DFT results

- CoTi4Zr (space group P4/mmm), (110) surface, film thickness 4.2 Å: DFT (r2SCAN) density of electronic states g(E) within roughly 0.2 eV on either side of the Fermi level 1.032 states/eV per atom, maximum local spin moment 1.207 μB
- InBi (space group Pmmn), (010) surface, 11.3 Å film: DFT (LDA) (remark: doubtful) density of electronic states g(E) within roughly 0.2 eV on either side of the Fermi level 0.564 states/eV per atom